Simulation summary

We ran r²SCAN+rVV10 on ZrPdGe (Pnma) and found that its calculated energy band gap is 0.00 eV.
When Ru(0001) + 1 C + 1 O (structure 004673) is calculated with PBEsol, the energy referenced to the starting point is -1.16 eV.